{"formula": "IrN2", "sg": "P21/c", "xc": "DFT-PBEsol", "formation energy from the elements [eV atom⁻¹]": 0.21}
{"formula": "Li2MgZnN2 (lithium magnesium zinc nitride)", "sg": "R3m, no. 160", "xc": "DFT-HSE06", "formation energy from the elements [eV atom⁻¹]": -0.49}
{"formula": "Y3GaN", "sg": "R-3m", "case": "Si substituting for Ga, 1 in 7", "xc": "DFT-HSE06", "substitution energy E_sub [eV]": 0.39}
{"formula": "NbNiGe", "sg": "Pnma", "case": "(100) surface, 6.2 Å film", "xc": "DFT-PBEsol", "E_surf [J/m^2]": 2.84}
{"formula": "intermetallic Mn4CoAl5", "sg": "P4/mmm, no. 123", "xc": "DFT-PBEsol", "formation energy from the elements [eV atom⁻¹]": -0.31}
{"formula": "Ti2MoGe2 (titanium molybdenum germanide)", "sg": "P4/mbm, no. 127", "case": "(100) surface plane, 13.2 Å thick film", "xc": "r2SCAN+SOC", "remark": "doubtful: it includes the strain energy of another functional's geometry", "E_surf [J/m^2]": 2.34}
{"formula": "NbVCo2", "sg": "P4/mmm", "xc": "DFT-PBEsol", "remark": "doubtful", "total magnetic moment per atom [Bohr magnetons per atom]": 0.18}
{"formula": "(11-20) intermetallic AgCu2 surface", "sg": "P-3m1, no. 164", "case": "5.4 Å thick film", "xc": "DFT-r2SCAN", "E_surf [J/m^2]": 1.31}
{"formula": "BaCuSi (barium copper silicide)", "sg": "P2_13, no. 198", "xc": "DFT-r2SCAN", "lattice constant a [angstrom]": 6.616}
{"formula": "intermetallic Mn2CoSn3", "sg": "Cmmm, no. 65", "case": "germanium substituting for tin (GeSn) (site 2 of 2), 1 of 18 replaced", "xc": "DFT-PBEsol", "lattice constant a [angstrom]": 5.275, "length of lattice vector b [angstrom]": 9.038, "unit-cell parameter c [angstrom]": 4.349, "average distance from the dopant site to its 6 nearest neighbors [angstrom]": 2.576, "atomic volume change ΔΩ/Ω0 [%]": -1.104}
{"formula": "Hf5Se7Te3", "sg": "Cm, no. 8", "case": "neutral tellurium vacancy (VTe) (site 1 of 3), 30 atoms per supercell", "xc": "r2SCAN+D3(BJ)", "mean radial displacement of the defect's first coordination shell (positive outward) [angstrom]": 0.317, "maximum host-atom displacement Δr_max [angstrom]": 0.340}
{"formula": "Li3RuO4 (lithium ruthenium oxide)", "sg": "P2/c, no. 13", "xc": "GW (G0W0@r2SCAN)", "calculated largest gap near EF [eV]": 2.562, "calculated gap between the highest occupied and lowest unoccupied levels [eV]": 2.562}
{"formula": "AsP3", "sg": "R3, no. 146", "xc": "r2SCAN0", "calculated largest gap near EF [eV]": 2.553, "calculated gap between the highest occupied and lowest unoccupied levels [eV]": 2.553}
{"formula": "intermetallic Ta2Pt9In", "sg": "P4/mmm, no. 123", "case": "neutral tantalum antisite on the platinum site (TaPt) (site 4 of 4), 24-site supercell, all Δμ = 0 relative to the elemental phases", "xc": "r2SCAN+SOC", "remark": "doubtful: it includes the strain energy of another functional's geometry", "formation enthalpy [eV]": 0.47}
{"formula": "Sr2B2S5", "sg": "P1, no. 1", "case": "antimony substituting for sulfur (SbS) (site 5 of 5), 1 of 20 replaced", "xc": "MACE-MPA-0 (machine-learned potential)", "substitution energy E_sub [eV]": 3.22}
{"formula": "Cd2Zn2Se3Te", "sg": "Pm, no. 6", "case": "neutral tellurium antisite on the cadmium site (TeCd) (site 3 of 4), 32 atoms per supercell", "xc": "DFT-r2SCAN", "mean radial displacement of the defect's first coordination shell (positive outward) [angstrom]": 0.139, "maximum host-atom displacement Δr_max [angstrom]": 0.551}
{"formula": "intermetallic Ti4Pd5Zn", "sg": "P4/mmm, no. 123", "case": "nickel substituting for palladium (NiPd) (site 3 of 3), 1 of 20 replaced", "xc": "DFT-PBEsol", "electronic density of states near the Fermi level (within about 0.4 eV) [states/eV per atom]": 0.978, "largest on-site spin moment [μ_B]": 0.231}
{"formula": "Li2ZnGeS4", "sg": "Fmm2, no. 42", "xc": "BLYP+D3", "remark": "doubtful", "harmonic mean of the directional hole effective masses [m₀]": 1.386}
{"formula": "(110) intermetallic WMo2Co2 surface", "sg": "I4mm, no. 107", "case": "10.9 Å thick film", "xc": "N12", "electronic density of states near the Fermi level (within about 0.2 eV) [states/eV per atom]": 1.218, "spin polarization near the Fermi level [%]": -30.70, "largest on-site spin moment [μ_B]": 0.864}
{"formula": "Li3BiO4", "sg": "P2/c", "xc": "DFT-HSE06", "remark": "doubtful", "calculated largest gap near EF [eV]": 3.069}
{"formula": "Ti3MoCo2Si2Ge", "sg": "Pm", "xc": "DFT (LDA)", "electronic density of states near the Fermi level (within about 0.4 eV) [states/eV per atom]": 0.595}
{"formula": "UReB3 (uranium rhenium boride)", "sg": "P6_3/mmc, no. 194", "case": "zirconium substituting for uranium (ZrU), 1 of 12 replaced", "xc": "DFT-PBEsol", "substitution energy E_sub [eV]": -0.22}
{"formula": "NbPd2", "sg": "Immm", "case": "Mn substituting for Pd, 25% Mn", "xc": "optB88-vdW", "electronic density of states near the Fermi level (within about 0.4 eV) [states/eV per atom]": 0.809, "spin polarization near the Fermi level [%]": -22.55, "total magnetic moment per cell [μ_B]": 3.114, "largest on-site spin moment [μ_B]": 3.102}
{"formula": "Cd4Hg2Se3Te3", "sg": "P3m1, no. 156", "case": "neutral native tellurium interstitial (Te_{i}), 36 atoms per supercell", "xc": "DFT-r2SCAN", "maximum host-atom displacement Δr_max [angstrom]": 1.513}